Calculated properties

1. orthorhombic Ag₂S (space group Cmcm): DFT-PBEsol (remark: without LO-TO splitting) highest zone-center phonon frequency 293 cm-1